Simulation summary

compound & symmetry & experimental value & functional & ΔEf [eV per atom] \\
\hline
orthorhombic Li3Cd2In3 & Immm & - & r2SCAN+rVV10 & -0.25 \\
monoclinic GaV3O9 & C2/c & - & r2SCAN+U & -2.27 \\
CeMg2Si2-type BaPd2As2 & - & - & DFT-r2SCAN & -0.85 \\
orthorhombic CdBi2 & Pnnm & - & r2SCAN+rVV10 & 0.08 \\
monoclinic Ti3GeO8 & P2/m & - & PBE0 & -2.82 \\
rhombohedral MgZnO2 & R-3m & - & DFT-HSE06 & -2.11 \\
orthorhombic CaMnSnO4 & Imma & - & r2SCAN+U & -2.34 \\
orthorhombic Fe5Pt3 & Cmmm & - & DFT-r2SCAN & -0.24 \\
Ca10InNb5O24 & P-1 & - & DFT-HSE06 & -2.96 \\
tetragonal LiMg6Rh2 & P4_2/mnm & - & DFT-r2SCAN & -0.30 \\
In3VO6 & R-3 & - & DFT-r2SCAN & -2.01 \\
orthorhombic Li5Sr2Al5 & Pmmm & - & r2SCAN+rVV10 & -0.18 \\
La2ZnNiO6 & P21/c & - & r2SCAN+U & -2.55 \\
AlSb & - & formation enthalpy -50.2 kJ/mol (cubic, 298 K) & r2SCAN+rVV10 & -0.24 \\
Pb3CdSe4 & R-3m & - & vdW-DF3-opt2 & -0.54 \\
hexagonal V5Ge3 & P6_3/mcm & V5Ge3 (tetragonal, I4/mcm): formation enthalpy -331.8 kJ/mol (298 K) & DFT-r2SCAN & -0.38 \\
Ta6Ga5 & P63/mmc & - & DFT-r2SCAN & -0.26 \\
Mg14CdZnO16 & P4/mmm & - & DFT-r2SCAN & -2.75 \\
tetragonal LaCo2Ge2 & I4/mmm & - & DFT-r2SCAN & -0.54 \\
orthorhombic AgZnGaS3 & C222_1 & - & DFT-r2SCAN & -0.73 \\
perovskite NaSbO3 & Pnma & - & DFT-HSE06 & -1.57 \\
monoclinic SrCu3Si2 & C2/m & - & DFT-r2SCAN & -0.28 \\
rhombohedral Sr6CaSn(BO3)6 & R-3 & - & DFT-HSE06 & -2.82 \\
BaZn2(PO4)2 & P21/c & - & DFT-HSE06 & -2.44 \\